Calculated properties

Ta at the symmetric [1-210] tilt grain boundary with (10-13) boundary plane in hcp Ru, one solute atom per 0.67 nm² by r2SCAN (remark: only its sign was checked against measurements; the host has moments that may be an artifact) => Rice-Wang change in the work of separation per solute atom (negative if embrittling) (solute left where the cleavage finds it) 0.38 eV, change in the work of separation per area (solute left where the cleavage finds it) 0.09 J/m²